{"formula": "Pd3 S8 Ta2", "sg": "P-3m1", "xc": "rVV10", "V/N [Å3/atom]": 24.8}
{"formula": "Al2 Cr1 Nb3 Si2", "sg": "P3m1", "xc": "MS0", "V/N [Å3/atom]": 16.6}
{"formula": "Al2 S1 Se2", "sg": "I4₁md", "xc": "PBEsol", "V/N [Å3/atom]": 26.8}
{"formula": "Ba1 Mn1 O6 Os1", "sg": "P312", "case": "under biaxial strain of -1.5% in the (0001) plane", "xc": "SevenNet-0 (machine-learned potential)", "V/N [Å3/atom]": 15.0}
{"formula": "NaCu2VTe4", "sg": "P-42m", "xc": "r2SCAN", "V/N [Å3/atom]": 32.7}
{"formula": "Ge2 Nb1 Si2 Ti1", "sg": "F222", "xc": "r2SCAN+SOC", "V/N [Å3/atom]": 15.1}
{"formula": "Au1 Br6 Cu1", "sg": "R-3", "case": "under biaxial strain of -1% in the (0001) plane", "xc": "r2SCAN", "V/N [Å3/atom]": 26.6}
{"formula": "Mg2 Sc1 Ta2", "sg": "I4/mmm", "xc": "optPBE-vdW", "V/N [Å3/atom]": 20.2}